Computed values

We ran r2SCAN on rhombohedral TlCuO3 (thallium copper oxide) (space group R3c, No. 161) and found that its energy gain of the FM state over the most stable alternative spin configuration is -140 meV per magnetic atom.